Calculated properties

hexagonal palladium antimonide (PdSb) (P6₃/mmc) (hexagonal wurtzite as starting point) was studied in RPBE (remark: doubtful), where its Fermi velocity averaged over the Fermi surface equals 6.179 10⁵ m/s. Within PBEsol, a two-dimensional crystal of Cd₂PCl (+1.6% in-plane uniaxial strain perpendicular to the shortest lattice vector) (remark: doubtful) is found to have an E_vac − E_F of 4.7 eV. Within PET-MAD-S 1.6 (machine-learned potential), tetragonal ordered Zr₀.₅Hf₀.₅N (P4/mmm) is found to have an E_f of -1.9 eV atom⁻¹. Within PBE, orthorhombic titanium orthosilicate (TiSiO₄) (Cmmm) (constrained to the SnSiO₄ lattice) is found to have a calculated VBM–CBM gap of 0.9 eV.